Computed values

- low quartz (silicon(IV) oxide), Ag_{i} center, q = +2, S = 1/2, approximately C2 symmetry: r2SCAN on HSE06 geometries total silver spin population 0.47 electrons, total oxygen spin population 0.54 electrons, total silicon spin population -0.01 electrons